First-principles data

r2SCAN gives interstitial H complexed with a Si monovacancy in α-quartz SiO2 (charge state -3) (remark: such values missed their lab check; an unsure alignment; the frozen core may make Si's shifts 10 to 20% too large) a Si 2p initial-state CLS (binding-energy scale, perfect-crystal reference) of one atom at a distance of 1.7 Å from the defect centre of -2.09 eV, a Si 2p initial-state CLS (binding-energy scale, perfect-crystal reference) of one atom at a distance of 1.8 Å from the defect centre of -2.65 eV, a Si 2p initial-state CLS (binding-energy scale, perfect-crystal reference) of one atom at a distance of 3.5 Å from the defect centre of -3.20 eV, a Si 2p initial-state CLS (binding-energy scale, perfect-crystal reference) of one atom at a distance of 4.3 Å from the defect centre of -1.91 eV, a Si 2p initial-state CLS (binding-energy scale, perfect-crystal reference) of one atom at a distance of 4.6 Å from the defect centre of -2.52 eV and a Si 2p initial-state CLS (binding-energy scale, perfect-crystal reference) of one atom at a distance of 5.5 Å from the defect centre of -3.44 eV.
r2SCAN predicts that interstitial B in Si (charge state -1) (remark: such values missed their lab check; one k-point can split like atoms by about 0.3 eV; the frozen core may make Si's shifts 10 to 20% too large) has an initial-state chemical shift of the silicon 2p binding energy, referenced to the perfect lattice, for the atom with the higher value of 2 distinct kinds lying 3.2 Å from the centre of the defect of 0.00 eV, a Si 2p initial-state CLS (binding-energy scale, perfect-crystal reference) of one atom at a distance of 3.7 Å from the defect centre of -0.29 eV, a silicon 2p initial-state core-level shift (CLS) in binding energy with respect to the pristine crystal, for the one atom with the lower value among 2 inequivalent types 3.9 Å from the center of the defect of -0.40 eV, an initial-state ΔEB(Si 2p) w.r.t. perfect crystal (avg. of 2 atoms at r = 3.9 Å from defect center, higher-valued of 2 site types at this r) of -0.26 eV, a Si 2p initial-state CLS (binding-energy scale, perfect-crystal reference) of one atom at a distance of 4.0 Å from the defect centre of -0.16 eV and a Si 2p initial-state CLS (binding-energy scale, perfect-crystal reference) of one atom at a distance of 4.1 Å from the defect centre of -0.18 eV.